Simulation summary

vdW-DF2 gives InScAl2N4 (Cm) a volume per atom of 13.7 Å³ per atom. PBE gives B₂CoCr₂ (Pnma, orthorhombic) a max. atomic spin moment ms of 0.000 μ_B.